Computed values

When gaseous TeOF4⁺ (doublet, cation of: tetrafluorooxotellurium) is calculated with ωB97X-D3(BJ), the widest F–Te–O angle is 125 °.